Simulation summary

Compound  Space group  Case  Theory  Remark  Result
3C-SiC  -  calcium incorporated on the silicon sublattice, charge state +1, 3 unpaired electrons, free-carrier scattering neglected, defect concentration 1 × 10²⁰ cm⁻³  HSE06 (partly with r²SCAN force constants) + T-matrix and Boltzmann transport  the same calculation in r2SCAN missed its lab check on dopants that give free carriers; the defect's scattering is probably a little low; leaves out scattering by the defect's spin or reorientation; may not be converged in the phonon mesh; from a small supercell, whose images affect the defect strongly  suppression of the phonon thermal conductivity at 300 K 70 %; increase in inverse thermal conductivity at 300 K 4.3 m K/kW
N dopant at the O site of amorphous In-Ga-O with cation ratio In:Ga = 3:1  -  at an O position whose bonds to In were 2.13, 2.21, 2.31 and 2.64 Å long before the defect was created  HSE06 (relaxed in HSE06)  a learned potential made the glass; not checked against measurements, and a related check on crystals missed; one site in one model  (+1/0) level's depth below the conduction band minimum 0.80 eV; (0/-1) level's depth below the conduction band minimum 0.25 eV; (+1/-1) level relative to the valence band maximum 1.80 eV; (+1/0) level relative to the valence band maximum 1.53 eV; (0/-1) level relative to the valence band maximum 2.07 eV
α-quartz SiO2  -  carbon incorporated on the silicon sublattice next to a native oxygen interstitial, charge +1, spin 1/2, about C1 symmetry, nucleus: O with 1 O at 1.33 Å and 1 Si at 1.71 Å, 1.33 Å from the atom with the most spin  HSE06  -  ¹⁷O principal hyperfine coupling constant (smallest in magnitude) 21.2 MHz; ¹⁷O A-tensor eigenvalue of intermediate magnitude 25.2 MHz; ¹⁷O HFC principal value A_ii (greatest in magnitude) -123 MHz; core-polarization contribution to the ¹⁷O isotropic hyperfine coupling constant 37.6 MHz
CN on Se's site in free-standing monolayer 2H-WSe2  -  -  HSE06  such sites, shapes and spins missed their lab check  overall spin moment when the charge is +1 0.0 μ_B; overall spin moment when the charge is 0 1 μ_B; overall spin moment when the charge is -1 2 μ_B
hydroxyl-terminated α-Al2O3(0001) at a bridging OH coverage of 15.3 nm⁻²  -  Cl atom (in Cl2P; bonded to P; accepting an H bond from O; one of 2 alike) of reacted PCl3 (split into Cl2P (on O) and HCl (with H from the slab, with no bond to the surface)), coverage 0.73 × 10¹⁴ cm⁻²  r²SCAN+rVV10  other products may be lower  bond distance R(Cl–P) 2.16 Å; H-to-acceptor distance in the hydrogen bond received from oxygen 2.31 Å; vertical distance above the highest heavy atom of the adsorbate-free surface 2.7 Å
low-density amorphous InGaZnO4 (5.24 g/cm³)  -  In atom (with a share of the trapped electrons; neighbours O at 2.14, 2.18, 2.22 and 2.47 Å; nearest metal In at 2.93 Å; 1.75 Å from the defect) at an O vacancy (charge 0; the missing O was bonded to 2 In and 1 Zn; nearest metals In at 1.6 Å, In at 1.7 Å, Zn at 2.2 Å, Ga at 3.2 Å and Zn at 3.3 Å)  HSE06 ΔSCF on r²SCAN geometries  not checked against measurements; a learned potential made the glass  XPS chemical shift ΔE_b of the In 3d level relative to its mean in the defect-free film -0.33 eV
H-terminated Si(100)-(2×1) (one H per dimer atom)  -  Zr atom (in Cl3Zr; bonded to 3 Cl, and to Si of the surface) of the adsorbed product of the step Si-H* + ZrCl4 → Si-ZrCl3* + HCl, coverage 0.85 × 10¹⁴ cm⁻²  HSE06 ΔSCF on r²SCAN+rVV10 geometries  not checked against measurements; the product may have lower forms; less sure, as electrons probably drifted into a level that the hole pulls down; less sure for a transition metal in a compound  Zr 3d5/2 CLS relative to Zr coordinated to 4 Cl in an isolated ZrCl4 molecule -3.03 eV
hafnium zirconium oxide (HfZrO4)  Pc, #7  aluminum incorporated on the hafnium sublattice next to an oxygen-site vacancy, polar orthorhombic phase, Hf and Zr in alternate (001) planes, charge 0, spin 1/2, on the O site with 2 Hf and 2 Zr at a mean 2.19 Å, about C1 symmetry, nucleus: Zr with 6 O at 2.04 to 2.28 Å, 3.45 Å from the atom with the most spin  r²SCAN on HSE06 geometries  -  local spin population from Voronoi analysis 0.155 electrons
clean Ru(0001)  -  HfI4 adsorbed on a full inhibitor layer of butanethiol (bound by BuSH → C4H9S* + ½ H2; 5.7 per nm²), less one molecule per cell,, surface cell area 1.57 nm²  r²SCAN+rVV10  not checked against measurements; it binds more strongly between the inhibitors  molecular adsorption energy, E(surface + molecule) − E(surface) − E(molecule) -0.72 eV
tungsten silicide (WSi2)  I4/mmm, #139  C11b-type structure, fully relaxed shear deformation in the (011)[100] system  r2SCAN  -  shear modulus G at small strain 220 GPa
cleavage of surface-bound NO into adsorbed N and O atoms on the Al-terminated (110) facet of γ-TiAl  -  -  RPBE//rev-vdW-DF2  no saddle was found on the path  peak energy of the proposed reaction pathway with respect to the adsorbed reactant 0.00 eV
the gas-phase reaction Co(MeCp)(C2H4)2 + H2 → CoH(C2H4)2 + MeCpH  -  -  ωB97M-V//PBE0-D3(BJ)  not checked against measurements; spin-contaminated; the products need a change of spin; a lower saddle may have been missed; oxidative addition wasn't searched  enthalpy of activation at 298 K (one step, relative to separated reactants) 219.2 kJ mol⁻¹; one-step free-energy barrier at T = 298 K and p = 1 bar, measured from the isolated reactants 246 kJ mol⁻¹; one-step free-energy barrier at T = 500 K and p = 1 bar, measured from the isolated reactants 266 kJ mol⁻¹; one-step free-energy barrier at T = 700 K and p = 1 bar, measured from the isolated reactants 287 kJ mol⁻¹
amorphous ternary oxide containing indium and gallium in a mole ratio of 1 to 2  -  Ga atom (neighbours O at 1.87, 1.90, 1.91, 1.98 and 1.99 Å; nearest metal Ga at 3.05 Å), quenched sample no. 2, free of defects  LAK ΔSCF on r²SCAN geometries  not checked against measurements; a learned potential made the glass  XPS chemical shift ΔE_b of the Ga 2p level relative to its mean in the defect-free film 0.13 eV
gas-phase EI fragmentation pathway FeF(CO) + e⁻ → Fe(CO) + F⁺ + 2e⁻  -  -  PBE0-D3(BJ)//ωB97X-D3(BJ)  not checked against measurements; a ground state's spin is unsure  thermodynamic energy threshold E_thr at 0 K 23.01 eV
amorphous InGaZnO_x (In/Ga/Zn molar ratio 1/4/1)  -  O atom (bonded to 1 In, 1 Ga and 1 Zn; 1.87 Å from the defect) at interstitial H (charge -1; as a hydroxyl; nearest metals Ga at 2.4 Å, Zn at 2.5 Å, Zn at 2.5 Å, Ga at 2.8 Å and In at 3.0 Å)  LAK on r²SCAN geometries  such values missed their lab check; a learned potential made the glass; it may ionize in a larger cell; metals trap two of the electrons, and in HSE06 such forms are almost never as stable as charge +1  NQCC C_Q for ¹⁷O 2.90 MHz
isolated slab with 3 metal-atom layers built from bulk ferroelectric Pca21 HfO2 in the (010) orientation  -  uncapped clean surfaces, c-axis polar  r²SCAN+rVV10  this method missed its lab check; it may have no barrier to the lower form; only metastable  relative change in interlayer spacing from the bulk value for cation layers 1 and 2 (layer 1 at the face with the higher vacuum level) 0.5 %; relative change in interlayer spacing from the bulk value for cation layers 2 and 3 (layer 1 at the face with the higher vacuum level) -2.9 %
CrB-type NiB  -  -  r²SCAN + Boltzmann transport  this method missed its lab check  electron-phonon resistivity at 295 K along [100] 11.6 μΩ cm; ρ_ph along the b axis at 295 K 9.34 μΩ cm; phonon-limited electrical resistivity along c at 295 K 8.17 μΩ cm; average electrical resistivity over crystal directions at 295 K, phonon scattering only 9.51 μΩ cm
gallium–rhodium neutral-atom pair in isolation  -  lowest electronic state found, relative to the separated-atom limit  scalar-relativistic CCSD(T)  not checked against measurements  interatomic potential at 1.4 Å 20.41 eV; interatomic potential at 1.5 Å 11.23 eV; interatomic potential at 1.6 Å 5.455 eV; interatomic potential at 1.8 Å -0.356 eV; interatomic potential at 2 Å -2.347 eV
a regular O atom near the interface of amorphous SiO2 on amorphous InGaZnO4 (model 2)  -  6.6 Å into the amorphous InGaZnO4 from interface 1, total charge +1, reaction: O-H → H on another O, sought towards the channel's middle  r2SCAN  one path at one site in one model; not checked against measurements  forward activation energy 0.37 eV; reverse barrier 2.15 eV; energy of reaction (final minus initial state) -1.79 eV
a Ge dangling bond (backed by three O) near the interface of GeO2 on Ge(001)  -  3.7 Å into the amorphous GeO2 from interface 2, total charge +1, reaction: Ge-H + H on an anion → bare Ge + H2  HSE06  one path at one site in one model; not checked against measurements  forward activation energy 1.49 eV; reverse barrier 0.04 eV; energy of reaction (final minus initial state) 1.44 eV
Sr-site-substituted SrTiO3 in the perovskite structure (7 Ca per 8 f.u.)  -  one quasi-random cell, stress-free, space group Pm, pseudocubic axes a ≤ b ≤ c, single domain at 0 K and fixed strain  r²SCAN+rVV10 with PBEsol's Born charges and ε∞  this method missed its lab check; a very soft mode makes the permittivity uncertain along one axis; functionals disagree over twofold along one direction; functionals disagree on how polar it is; the cell is polar, so this may be a frozen ferroelectric's response; omits the quantum motion that keeps real SrTiO3 non-polar  lowest principal static dielectric constant 260; middle principal value of the diagonalised static permittivity tensor 343; ε_static (largest eigenvalue) 770
gas-phase dissociative ionization e⁻ + NiCpH → NiCp⁺ + H + 2 e⁻  -  -  PBE0-D3(BJ)//ωB97X-D3(BJ)  not checked against measurements  thermodynamic energy threshold E_thr at 0 K 9.57 eV
Cl at an interstitial site in amorphous In-Ga-Zn oxide (In:Ga:Zn = 2:3:1 at. ratio)  -  E_F = E_CBM, μ = ½E(Cl2)  HISS  a learned potential made the glass; not checked against measurements  standard deviation of the formation energy over sites, charge state -1 0.53 eV
gas-phase dissociative electron attachment e⁻ + Mo(O)MeCl → MoOCl⁻ + CH3  -  -  PBE0-D3(BJ)//ωB97X-D3(BJ)  not checked against measurements; a ground state's spin is unsure  thermodynamic energy threshold E_thr at 0 K 1.47 eV